Calculated properties

Q: What does r2SCAN meta-GGA give for Ir2 Si1 (Fm-3m, no. 225)?
A: The N(EF) is 0.78 per eV per atom.

Q: What does r2SCAN meta-GGA give for Mo1 Nb4 Sb4 (I4/m, no. 87)?
A: The N(EF) is 0.43 per eV per atom.